r²SCAN run on yttrium cobalt aluminum boride (YCo2Al2B) (P4/mmm, No. 123) finished: Co–B nearest-neighbor distance = 1.97 Å, Co–Al nearest-neighbor distance = 2.41 Å, Y–B nearest-neighbor distance = 2.72 Å
r²SCAN run on copper nickel selenide (CuNiSe2) (P-1, No. 2) finished: Ni–Se nearest-neighbor distance = 2.37 Å, Cu–Se nearest-neighbor distance = 2.46 Å